We ran GGA-PBEsol on trigonal Ag2AlGaS4 [P3m1] (superlattice, 1/1 stacking) and found that its conduction-band effective mass is 0.32 m_e.
We ran PBEsol+DMFT on tetragonal Zr2Ti2Mn3Rh [P4mm] (superlattice, 2/2 stacking) (remark: doubtful: the result may owe much to the strain of another method's geometry) and found that its largest persistent d-electron local moment in the paramagnet is 2.763 Bohr magnetons and its largest instantaneous d-shell magnetic moment is 3.167 Bohr magnetons.
When tetragonal Sr2MgZnP2F2 [P-4m2] (superlattice, 1/1 stacking) is calculated with GGA-PBEsol (remark: doubtful), the directional harmonic mean hole mass ⟨1/mh*⟩⁻¹ is 0.482 m_e.
We ran PET-OMat-S (machine-learned potential) on La2VWN4 [P4/mmm] (1 + 1 superlattice) and found that its volume is 14.1 A^3/atom.